When the monoclinic Nb-V-Mo compound NbV$_6$Mo$_2$(100) surface (space group #12) (film 9.1 angstroms in thickness) is calculated with PET-MAD-S 1.6 (machine-learned potential), the surface energy is 2.97 J/m².
We ran HSE06 on a (110)-oriented surface of orthorhombic Ni$_5$Si$_2$ (nickel silicide) (space group #66) (film 10.0 angstroms in thickness) (remark: doubtful: it includes the strain energy of another functional's geometry) and found that its surface energy is 1.98 J/m².
When the tetragonal Ta-Au compound Ta$_8$Au(110) surface (space group #139) (film 13.6 angstroms in thickness) is calculated with PBEsol, the surface energy is 3.02 J/m².
We ran r²SCAN+D3(BJ)-ATM on the (100) surface of Ti2VGe2 (space group P4/mbm) (6.5 Å film) (remark: doubtful: it includes the strain energy of another functional's geometry) and found that its surface energy is 2.44 J/m².
We ran HISS on the orthorhombic V$_3$SiC(110) surface (space group #63) (film 8.6 angstroms in thickness) (remark: doubtful: it includes the strain energy of another functional's geometry) and found that its surface energy is 3.17 J/m².
When the (100) surface of Fe2Pt2PdNi2 (space group C2/m) (8.1 Å film) is calculated with r²SCAN, the surface energy is 2.25 J/m².
When the pyrite-type SiN$_2$(110) surface (film 7.9 angstroms in thickness) is calculated with PET-OMat-S (machine-learned potential), the surface energy is 4.14 J/m².
We ran r²SCAN on the tetragonal Cr-Ir compound CrIr(110) surface (space group #123) (film 13.1 angstroms in thickness) (remark: doubtful: it includes the strain energy of another functional's geometry) and found that its surface energy is 2.65 J/m².
When the rock-salt NpSe(110) surface (film 6.0 angstroms in thickness) is calculated with r²SCAN (remark: doubtful: it includes the strain energy of another functional's geometry), the surface energy is 0.81 J/m².
When a (010)-oriented surface of monoclinic InGa$_2$AlO$_6$ (indium gallium aluminum oxide) (space group #15) (film 9.0 angstroms in thickness) is calculated with r²SCAN, the surface energy is 1.34 J/m².
When the (101) surface plane of rubidium palladium iodide (Rb2PdI6) (space group I4/m) (6.3 Å film) is calculated with HSE06, the surface energy is 0.05 J/m².
When the orthorhombic Hg$_4$ZnSe$_2$Te$_3$(100) surface (space group #44) (film 6.6 angstroms in thickness) is calculated with PET-MAD-S 1.6 (machine-learned potential), the surface energy is 0.24 J/m².